DFT results

[DFT (r2SCAN)] Ca3Ni4Ge4 in Immm, (103) facet, no spin: work function = 3.34 eV
[DFT (r2SCAN)] Ag3AuCd in P21/m, (20-1) facet: work function = 4.47 eV
[DFT (r2SCAN)] MgPt5 in Cmmm, (111) facet: work function = 4.84 eV
[DFT (r2SCAN)] CoNi3Si4 in P21/m, (10-2) surface, no spin: work function = 5.12 eV
[DFT (r2SCAN)] PuSb3 in C2/m, (001) facet: work function = 4.27 eV
[DFT (r2SCAN)] Fe8Co in I4/mmm, (332) surface: work function = 4.12 eV
[DFT (r2SCAN)] Hf5TaGe4 in P4/m, (210) surface: work function = 3.98 eV
[r2SCAN+rVV10] YbAu2In in Fm-3m, (110) facet: work function = 3.77 eV
[DFT (r2SCAN)] Sc2ZrAg in P4/mmm, (001) surface: work function = 3.91 eV
[DFT (r2SCAN)] Nb3Ga2 in P4/mbm, (221) facet: work function = 4.36 eV
[rev-vdW-DF2] hexagonal Sb2Te in P-3m1, (01-13) surface: work function = 4.47 eV
[DFT (r2SCAN)] Zr3FeN in Cmcm, (023) facet: work function = 3.82 eV
[DFT (r2SCAN)] Sc4ZrN5 in Immm, (010) facet: work function = 2.37 eV
[DFT (r2SCAN)] Tb2NiRh2 in Cmce, (021) facet, no spin: work function = 2.62 eV
[DFT (r2SCAN)] La9In4 in I4/m, (120) facet: work function = 3.02 eV
[DFT (r2SCAN)] Mn13Fe2 in P-1, (10-1) facet: work function = 3.63 eV
[DFT (r2SCAN)] MgPdAl6 in P4/mmm, (001) facet: work function = 4.14 eV
[DFT (r2SCAN)] Ni5InAl2 in Cmmm, (010) facet, no spin: work function = 4.23 eV
[r2SCAN+rVV10] TaNiB in Cmcm, (170) facet, no spin: work function = 4.76 eV
[DFT (r2SCAN)] YPt5 in P6/mmm, (21-31) facet: work function = 4.91 eV
[DFT (r2SCAN)] HfZr2N in Cmc21, (010) facet: work function = 3.39 eV
[DFT (r2SCAN)] Ag2CoO5 in C2/c, (10-1) facet: work function = 6.43 eV
[DFT (r2SCAN)] BaBi3 in Pm-3m, (110) facet: work function = 3.70 eV
[r2SCAN+rVV10] Cu2SeBr in I-42d, (100) surface: work function = 5.84 eV